First-principles data

r2SCAN on HSE06 geometries predicts that a Li-for-Ga substitution adjacent to a S-for-N substitution in gallium nitride (charge +1, spin 1, about Cs symmetry, nucleus: Ga with 4 N at 1.92 to 1.98 Å, 1.98 Å from the atom with the most spin, mean of 2 alike) (remark: the isotropic part lacks core polarization; in a test radical the isotropic part was over 25% off the all-electron value) has a Fermi contact term for ⁶⁹Ga of -53.2 MHz and a ⁶⁹Ga anisotropic hyperfine parameter b (A∥ = a + 2b) of 1.70 MHz.